Computed values

amorphous InGaZnO4, O atom (bonded to 1 In, 1 Ga and 2 Zn; 3.75 Å from the defect) at interstitial H (charge -1; as a hydroxyl; nearest metals Zn at 2.4 Å, Ga at 2.4 Å, Zn at 2.5 Å, In at 2.7 Å and In at 2.8 Å) by r2SCAN (remark: such values missed their lab check; a learned potential made the glass; metals trap two of the electrons, and in HSE06 such forms are almost never as stable as charge +1) => quadrupole coupling C_Q of ¹⁷O -2.99 MHz, field-gradient asymmetry η 0.74